Simulation summary

r²SCAN+rVV10 gives the removal of one surface atom as SiH4(g) on silicon (110) surface, fully hydrogen-terminated with one H per top Si atom, after adsorbing 9.6 H per nm² (cell area 1.25 nm²) (remark: not checked against measurements; a rebuilt layer, which a real surface needn't reach; an upper bound) an energy of removal at the most favourable site found, using surface ligands where any are needed of 0.64 eV.